First-principles data

Calculations on Rb2TcCl6 (rubidium hexachlorotechnetate(IV)) [I4/mmm] with r²SCAN+rVV10 shifted to the HSE06 gap yield a photon energy at which the direct absorption coefficient reaches 10 μm⁻¹ of 3.54 eV, a direct absorption coefficient at 589 nm of 0.00 per μm and an ideal PCE at 0.5 μm absorber thickness (direct transitions only) of 0.9 %. Calculations on Na2Mn2Si2O7 [P2_1/c] with r²SCAN+U yield an n-type DOS effective mass of 0.47 m0, an effective density of states at the conduction band edge at 300 K of 8e+18 per cm³, an E(next same-spin CB) − E(lowest CB) of 0.87 eV, a mh* (DOS) of 18 m0, an effective density of states in the valence band at 300 K of 1.8e+21 per cm³ and a splitting between the top valence band and the next same-spin band of 0.16 eV. Calculations on La2MgNi [P4/mmm] with DFT-r2SCAN yield a La 5d partial density of states at the Fermi level per eV per La atom of 0.86, a La 4f partial density of states at the Fermi level per eV per La atom of 0.099 and a Ni 3d partial density of states at the Fermi level per eV per Ni atom of 0.43. Calculations on PtInAl [Pnma] with DFT-r2SCAN yield a L* of 81, an a* value of 0.00, a b* coordinate in CIELAB colour space of 2 and a C* value in CIELAB color space of 2.